First-principles data

1. Ga2Cu2SeTe3 in C2, #5, mercury replacing gallium, 1 in 8: PBEsol calculated highest occupied to lowest unoccupied eigenvalue gap 0.000 eV
2. Sc4ZrPd5 in P4/mmm, (110) surface, 9.1 Å film: mTASK mean density of states in a window of roughly ±0.2 eV centred on EF 0.590 states/eV per atom
3. Ca5Ag3 in Fmmm, neutral Ag interstitial, 32-atom cell, Ag-rich: r2SCAN-L (remark: doubtful: it includes the strain energy of another functional's geometry) formation energy E_f 0.47 eV
4. Ti2Ta2Co4Al5Ni3 in Cm: EAM (force field) elastic Debye temperature θD 318.8 K
5. InZnAsSe in R3m, #160: PBEsol (remark: without LO-TO splitting) highest-frequency Γ mode without LO–TO splitting 230 1/cm
6. AlPtCoMn (110) surface in F-43m, #216, 6.3 Å film: r2SCAN mean density of states in a window of roughly ±0.2 eV centred on EF 0.436 states/eV per atom, largest local magnetic moment (spin contribution) 4.022 Bohr magnetons
7. Be3ZnTe2S2 in Cmm2: HSE06 CBM effective mass 0.33 m₀
8. Zr8Sn, (110) film, about 14 Å thick ({100} on the underlying cubic axes), with Sc for the outermost Zr: HSE06 calculated Eg 0.00 eV